{"formula": "Ta3AlC2", "sg": "P63/mmc", "case": "P substituting for C, 1 in 16", "xc": "r²SCAN", "lattice parameter a [Å]": 3.111, "lattice constant c [Å]": 19.25, "average bond length at the dopant site (6 nearest neighbors) [Å]": 2.357, "ΔV_atom/V_atom [%]": 1.801}
{"formula": "Cr", "sg": "Pm-3n", "xc": "r²SCAN-L", "electronic DOS in a window of about ±0.4 eV centered on the Fermi energy [states/eV per atom]": 0.813}
{"formula": "Pt3V2", "sg": "I4/mmm, No. 139", "case": "(110) surface plane, film 7.6 angstroms in thickness", "xc": "MEAM (force field)", "surface energy [J m-2]": 2.62}
{"formula": "La4CuZn", "sg": "P4/mmm", "case": "Cd substituting for Cu, 1 in 4", "xc": "r²SCAN", "substitution energy E_sub [eV]": -0.33}
{"formula": "Y2Ca3SrO6", "sg": "Cm, No. 8", "xc": "HSE", "ΔEf [eV/atom]": -2.87}
{"formula": "Nb2ZrCN2", "sg": "P-3m1, No. 164", "case": "Pb-on-Zr substitution (PbZr), 1 out of 4", "xc": "GGA-PBEsol", "electronic DOS in a window of about ±0.4 eV centered on the Fermi energy [states/eV per atom]": 0.346}
{"formula": "NiFeCaAs2", "case": "slab model of the (100) surface, around 8 angstroms thick, outermost arsenic swapped out for antimony", "xc": "HSE", "electronic DOS in a window of about ±0.2 eV centered on the Fermi energy [states/eV per atom]": 0.229, "near-EF spin polarization [%]": 3.71, "maximum site-projected spin moment [Bohr magnetons]": 3.022}
{"formula": "Zn5HgSe3Te3", "sg": "P3m1, No. 156", "case": "P-on-Se substitution (PSe) (site 2 of 3), 1 out of 12", "xc": "r²SCAN+rVV10+SOC", "remark": "doubtful: it includes the strain energy of another functional's geometry", "substitution energy E_sub [eV]": 1.78}
{"formula": "Cu3Ba2Se2O2", "sg": "I4/mmm, No. 139", "case": "(100) surface plane, film 6.0 angstroms in thickness", "xc": "GGA-PBEsol", "average nearest-neighbor distance [Å]": 2.296, "film thickness measured between the outermost atomic centers [Å]": 4.566, "shortest interatomic distance d_min [Å]": 1.927}
{"formula": "chalcopyrite GaAlAs2", "sg": "I-42d", "case": "(110) surface, 14.0 Å film", "xc": "r²SCAN", "valence band maximum below the vacuum level [eV]": 5.39}
{"formula": "Cu3AgCo3", "sg": "R3m, No. 160", "case": "(11-20) surface plane, film 5.1 angstroms in thickness", "xc": "GGA-PBEsol", "electronic DOS in a window of about ±0.2 eV centered on the Fermi energy [states/eV per atom]": 0.741, "near-EF spin polarization [%]": -51.48, "maximum site-projected spin moment [Bohr magnetons]": 1.852}
{"formula": "Zn2PdCo", "sg": "P4/mmm, No. 123", "case": "(110) surface plane, film 8.2 angstroms in thickness", "xc": "GAM", "electronic DOS in a window of about ±0.2 eV centered on the Fermi energy [states/eV per atom]": 0.863, "near-EF spin polarization [%]": -55.55, "maximum site-projected spin moment [Bohr magnetons]": 1.669}
{"formula": "RhLaMgSi2", "sg": "I-4m2, No. 119", "case": "(100) surface plane, film 6.2 angstroms in thickness", "xc": "HISS", "workfunction [eV]": 3.70}
{"formula": "Ga4AlBN4BiSb", "sg": "Cm, No. 8", "xc": "vdW-DF3-opt2", "electronic DOS in a window of about ±0.4 eV centered on the Fermi energy [states/eV per atom]": 0.224}
{"formula": "Ru2IrSi3", "sg": "P4/mmm", "xc": "PBEsol+DMFT", "long-time d-shell moment in the paramagnet (maximum over sites) [Bohr magnetons]": 0.102, "largest instantaneous d-electron local moment [Bohr magnetons]": 1.408, "quasiparticle mass renormalisation": 1.041}
{"formula": "PtRu2Sc3", "sg": "P-3m1, No. 164", "case": "neutral Ru-on-Sc antisite defect (RuSc) (next to 4 Pt and 4 Ru), relative to the pure elements, supercell of 36 atoms", "xc": "r²SCAN-L", "remark": "doubtful: it includes the strain energy of another functional's geometry", "E_form [eV]": 2.79}